the (111) L12 Pd3Au surface (space group Pm-3m) (d_slab = 6.8 Å) was studied in PBEsol, where its density of states within about 0.2 eV of the Fermi level equals 1.618 states/eV per atom.
the (111) L12 TaCo3 surface (space group Pm-3m) (d_slab = 4.1 Å) was studied in WC, where its density of states within about 0.2 eV of the Fermi level equals 1.846 states/eV per atom.
CuAl2-type Ta2Ni (space group I4/mcm) was studied in optB88-vdW, where its density of states within about 0.2 eV of the Fermi level equals 1.022 states/eV per atom.
rock salt TaC (space group Fm-3m) was studied in WC, where its density of states within about 0.2 eV of the Fermi level equals 0.313 states/eV per atom and its mean Fermi velocity equals 9.594 10⁵ m/s.
Within MS2, a slab model of the (111) surface of Au (thickness ≈ 7 Å, Pd substituted for the outermost Au) (remark: doubtful) is found to have a density of states within about 0.2 eV of the Fermi level of 1.277 states/eV per atom.
The (11-20) surface of Ge3C (space group P-6m2) (5.4 Å film) was studied in LDA, where its density of states within about 0.2 eV of the Fermi level equals 0.275 states/eV per atom.
Within BLYP, Cu3Ni (space group Pm-3m) is found to have a density of states within about 0.2 eV of the Fermi level of 0.497 states/eV per atom.
The (0001) surface of ZrTi3 (space group P63/mmc) (7.0 Å film) was studied in PBE, where its density of states within about 0.2 eV of the Fermi level equals 1.908 states/eV per atom.
Within rev-vdW-DF2, a 2D slab of NbSeTe (space group P-3m1) (2-layer slab) is found to have a density of states within about 0.2 eV of the Fermi level of 0.976 states/eV per atom.
Within PBEsol, the (110) surface of MnNiAlSi (space group F-43m) (8.0 Å film) is found to have a density of states within about 0.2 eV of the Fermi level of 0.419 states/eV per atom, a spin polarisation near the Fermi level of 1.85 % and a largest spin moment on one atom of 3.092 μB.
Within PBE, a (001)-oriented surface of Ni3Sn2Sb2 (nickel tin antimonide) (space group C2/m) (d_slab = 10.4 Å) is found to have a density of states within about 0.2 eV of the Fermi level of 0.538 states/eV per atom.
the (001) intermetallic Ru2Rh surface (space group C2/m) (d_slab = 6.1 Å) was studied in PBEsol, where its density of states within about 0.2 eV of the Fermi level equals 1.408 states/eV per atom.